{"formula": "L12 TaRh3", "xc": "vdW-DF-cx", "lattice constant a [Å]": 3.852, "measured": "a = 3.86 Å (L1_2)"}